Simulation summary

Within rVV10, Sn4S5Se3 [Pm] (remark: doubtful) is found to have a conduction-band effective mass of 0.32 m0.

monoclinic Cs2PbBr4 [C2/m] was studied in r2SCAN+rVV10, where its conduction-band effective mass equals 0.67 m0.

Within r2SCAN, rhombohedral Co4P4Se3S [R3] (remark: doubtful: two programs disagree under PBEsol) is found to have a conduction-band effective mass of 3.78 m0.

monoclinic NaCd2GaSe3S [Cm] was studied in r2SCAN, where its conduction-band effective mass equals 0.16 m0.

Within r2SCAN, tetragonal K2TeO4 [I4/mmm] is found to have a conduction-band effective mass of 0.65 m0.

Within r2SCAN+D4, tetragonal Ga2SSe2 [I41md] is found to have a conduction-band effective mass of 0.24 m0.

Within r2SCAN, monoclinic ZnSc2GeN4 [Pm] is found to have a conduction-band effective mass of 0.23 m0.

Be4IrAl [F-43m] was studied in MS-B86bl, where its conduction-band effective mass equals 0.22 m0.

Within r2SCAN, orthorhombic TlHBr [Immm] is found to have a conduction-band effective mass of 0.46 m0.

Within TASK, YLuV2O8 [I-4] is found to have a conduction-band effective mass of 2.95 m0.

monoclinic Mg2Zn3SSe4 [Cm] was studied in PBEsol, where its conduction-band effective mass equals 0.14 m0.

cubic TiRuFeGe [F-43m] was studied in r2SCAN (remark: doubtful), where its conduction-band effective mass equals 1.28 m0.

Within HSE06, Cs4InF5 [I4] is found to have a conduction-band effective mass of 0.91 m0.

Within optPBE-vdW, orthorhombic RuNO2F6 [Cmmm] (remark: doubtful) is found to have a conduction-band effective mass of 5.75 m0.

Within HSE06, monoclinic Pb3ZnSeTe3 [Cm] is found to have a conduction-band effective mass of 0.23 m0.

tetragonal CsMgAs [P4/nmm] was studied in BEEF-vdW, where its conduction-band effective mass equals 0.15 m0.

Within PBEsol, tetragonal NaAlSnO4 [I-4] is found to have a conduction-band effective mass of 0.45 m0.

orthorhombic ordered Rb0.6Li0.4I [Immm] was studied in AK13, where its conduction-band effective mass equals 0.71 m0.

Within TASK, monoclinic As4Se3SBr4 [Cm] is found to have a conduction-band effective mass of 0.56 m0.

Within HSE06, trigonal Cd2Hg2Se3Te [P3m1] (remark: doubtful: the gap is so narrow that the bands may be inverted) is found to have a conduction-band effective mass of 0.04 m0.

NaGaP2Se3S3 [P1] was studied in mTASK, where its conduction-band effective mass equals 0.77 m0.

rhombohedral BaCaPBr [R-3m] was studied in LDA, where its conduction-band effective mass equals 0.66 m0.

Within HSE06, tetragonal K2CdSiSe4 [I-42m] is found to have a conduction-band effective mass of 0.24 m0.

Within rSCAN, tetragonal KBO2 [I-42d] is found to have a conduction-band effective mass of 0.49 m0.